Calculated properties

* cubic LuS (100)/orthorhombic AgCu2PS4 (010) stack: r²SCAN+rVV10 (remark: this method failed a lab check: work of separation) interfacial work of separation 1.73 J m-2
* hexagonal Sr (0001)/rhombohedral Bi4Te3 (10-14) stack: r²SCAN+rVV10 (remark: this method failed a lab check: work of separation) interfacial work of separation 1.84 J m-2
* t-ZrO2 (100)/cubic GaP (100) stack: r²SCAN+rVV10 interfacial work of separation 1.33 J m-2, shortest distance across the interface 1.89 Å, dipole potential step across the interface -1.31 eV
* orthorhombic CsO (011)/orthorhombic LaYO3 (110) stack: r²SCAN+rVV10 interfacial work of separation 0.452 J m-2, shortest distance across the interface 2.41 Å, dipole potential step across the interface -1.09 eV
* Fm-3m RbBr(100) on Pna21 BeSiN2(010): r²SCAN+rVV10 interfacial work of separation 0.639 J m-2, shortest distance across the interface 2.57 Å, dipole potential step across the interface -2.50 eV
* monoclinic CuAl (001)/rock-salt NiO (100) stack: r²SCAN+rVV10 (remark: this method failed a lab check: work of separation) interfacial work of separation 2.47 J m-2
* hexagonal MoC (10-10)/face-centered cubic Au (100) stack, lattice match 3: r²SCAN+rVV10 interfacial work of separation 2.87 J m-2, shortest distance across the interface 2.19 Å, contact potential difference 0.152 eV
* cubic SrF2 (110)/tetragonal InGaP2 (100) [zincblende (110)] stack, lattice match 3: r²SCAN+rVV10 interfacial work of separation 0.424 J m-2, shortest distance across the interface 1.87 Å, dipole potential step across the interface -1.79 eV